Calculated properties

mBJ predicts that mullite-type Bi2Ga2Al2O9 has a computed Eg^dir of 3.857 eV.

HSE06@PBE predicts that GeSiN2O [#8] (uniaxial ε_[100] = -3%, ε⊥ = 0) has a computed Eg^dir of 5.079 eV.

revPBE gives Li2TaNbO6 [R-3] (-1% uniaxial strain along [11-20]) a computed Eg^dir of 3.011 eV.

GW (G0W0 from PBE) predicts that C40 chromium disilicide (under uniaxial strain of +1% in the [0001] direction) has a computed Eg^dir of 0.715 eV. Measurements on unstrained CrSi2 (P6222) find a smallest direct gap of 0.67 eV (optical absorption).